Formula & Space group & Case & Theory & Remark & Surface energy [J/m2] \\
\hline
BaCaTl6 & P4/mmm & (113) surface & r²SCAN & - & 0.44 \\
K6Ta3Nb3O12(BO3)4 & Pm & (001) surface, another cut & r²SCAN & - & 0.92 \\
Ca2ZnAs2 & Pm, #6 & (001) slab & r²SCAN & - & 0.77 \\
PaTa2B3O12 & Fddd, #70 & (101) slab & r²SCAN & - & 0.74 \\
Rb2GeH2 & P-1 & (001) surface & r²SCAN & - & 0.10 \\
Ba3BO4F & I4/mcm & (213) surface & r²SCAN & perhaps lowered by a distortion & 0.57 \\
ReMn2B & Cmcm & (130) surface & r²SCAN & - & 2.88 \\
Zr2TiN4 & Pnma & (201) surface & r²SCAN & - & 1.52 \\
TaCr2 & Fd-3m & (311) surface, no spin & r2SCAN+rVV10 & - & 3.87 \\
Na2SO3 & P-3 & (0001) surface & r2SCAN+rVV10 & - & 0.46 \\
MoOs4B5 & P-6m2, #187 & (10-10) slab & r²SCAN & - & 2.98 \\
α-ZrCr2 & - & (210) slab, ISPIN = 1 & PBEsol & - & 2.98 \\